compound  symmetry  case  functional  remark  result
LaAu<sub>5</sub> intermetallic  P4/mmm  -  GGA-PBEsol  -  elastic constant C33 182.1 GPa; elastic constant C44 34.65 GPa; Drude plasma energy (mean over directions) 4.818 eV; Drude plasma energy (in the basal plane) 4.715 eV; Drude plasma energy (along c) 5.017 eV; resistivity times mean free path, ρλ (mean over directions) 15.79 10⁻¹⁶ Ω m²
NaTbO<sub>2</sub> (sodium terbium oxide)  I4<sub>1</sub>/amd  +1% isotropic strain within the (001) plane  LDA (VWN)  -  magnetic moment 1.50 μB/atom
Tl<sub>3</sub>InP<sub>2</sub>Bi<sub>2</sub>  C2  -  r²SCAN+D3(BJ)  -  volume 32.6 Å³/atom
MnFeAl intermetallic  P4/nmm  -  HSE  doubtful  lowest optical phonon at the zone centre (negative if imaginary) 92.63 cm⁻¹
GaAsS3Se  P1  -  r²SCAN  -  volume 25.2 Å³/atom
beta-PbO2  P42/mnm  +1.5% biaxial strain in the (110) plane, other dimensions held  HSE  -  calculated smallest direct gap 0.221 eV; energy relative to the unstrained cell 8.174 meV/atom; mean in-plane stress, positive in tension 6.045 GPa
LiGaS<sub>2</sub> (lithium gallium sulfide)  P-4m2  -  TM  -  electron effective mass 0.25 m_e
HfPtGe2  P4/nmm  on the lattice of HfCoGe2  r²SCAN  without LO-TO splitting  highest zone-center phonon 249 cm-1
RuNO2F6  Cmmm  -  r²SCAN+D3(BJ)  -  formation energy -1.45 eV/atom
ScHfZr<sub>3</sub> intermetallic  Cm  biaxially strained by +2.4% in the (001) plane, cell otherwise fixed  GGA-PBEsol  -  lowest optical phonon at the zone centre (negative if imaginary) 85.34 cm⁻¹
Ge2Al3GaO8  P1  -  HSE  -  calculated band gap 5.10 eV
K<sub>2</sub>MgCdP<sub>2</sub> (potassium magnesium cadmium phosphide)  P-4m2  cell parameters taken from K<sub>2</sub>MgCdAs<sub>2</sub>  r²SCAN  -  calculated smallest direct gap 1.246 eV
AgZn<sub>3</sub>InS<sub>5</sub> (silver zinc indium sulfide)  P1  at a pressure of 2 GPa  r²SCAN  -  static dielectric constant 8.6
TaPtGe  P21/m  -  PET-OMat-S (machine-learned potential)  -  shear modulus (Hill average) 58.05 GPa; Young's modulus (Hill average) 156.0 GPa; Poisson's ratio (Hill average) 0.344; longitudinal speed of sound in a polycrystal 4.032 km/s; transverse speed of sound in a polycrystal 1.967 km/s; elastic Debye temperature 258.1 K
ScAl<sub>4</sub>As<sub>5</sub> (scandium aluminum arsenide)  I-4  -  GFN1-xTB (tight binding)  -  elastic constant C11 64.46 GPa; elastic constant C12 81.27 GPa; elastic constant C13 72.13 GPa; elastic constant C33 88.14 GPa; elastic constant C44 5.78 GPa
RhCuAl<sub>2</sub> intermetallic  Fm-3m  -  HSE  -  calculated band gap 0.00 eV